orthorhombic Ti5Ge2Si2 (Cmce, #64); r2SCAN; net moment 0.10 μB per atom
C36 TaZn2 (P63/mmc, #194); r2SCAN; volume 14.5 Å³ per atom